crystal, space group, functional, theoretical minimum direct band gap [eV]
Pb₃ZrTi₂O₉, P4mm, HSE06 hybrid DFT, 3.367